Computed values

When the GeSi2 (010) surface in Imma, No. 74 (H-passivated thin film, t = 11.7 Å) is calculated with PBE, the ionization potential is 4.45 eV.
We ran PBEsol on the (110) face of aluminum arsenide (AlAs) (8.1 Å thick film) and found that its ionization potential is 5.38 eV. Experiment gives AlAs (F-43m) an ionisation energy of 6 eV.
When a freestanding sheet of boron nitride (BN) in Fmm2, No. 42 (4 ML) is calculated with r2SCAN+rVV10, the ionization potential is 5.92 eV.
When the (110) face of calcium bromide chloride (CaBrCl) in P2/m, No. 10 (3.5 Å thick film) is calculated with LDA, the ionization potential is 6.37 eV.
We ran PBE0@PBE on the CdSSeZn (11-20) surface in P3m1, No. 156 (6.1 Å thick film) and found that its ionization potential is 7.04 eV.
We ran PBE on the HfO6Sr2Ti (100) surface in I4/m, No. 87 (8.4 Å thick film) and found that its ionization potential is 5.89 eV.
When the β-yttrium pyrosilicate (110) surface in C2/m, No. 12 (5.4 Å thick film) is calculated with PBE, the ionization potential is 6.09 eV.
When the (001) face of hübnerite (manganese tungstate) (5.0 Å thick film) is calculated with HSE06, the ionization potential is 7.32 eV.
We ran PBEsol on the Hg4SeTe4Zn (11-20) surface in R3m, No. 160 (6.7 Å thick film) and found that its ionization potential is 5.03 eV.
We ran PBE on the (010) surface of MgZn2Se3 in Imm2 (18.3 Å film) and found that its ionization potential is 6.01 eV.
We ran PBE on the (10-10) surface of wurtzite ZnSe in P63mc (3.5 Å film) and found that its ionization potential is 5.61 eV. Measurements on ZnSe (F-43m) find an ionisation energy of 6.7 eV (approximate).
When the tetragonal rutile tin dioxide (001) surface (8.0 Å thick film) is calculated with PBEsol, the ionization potential is 6.47 eV. Experiment gives SnO2 (P42/mnm) an ionisation energy of 7.9 eV.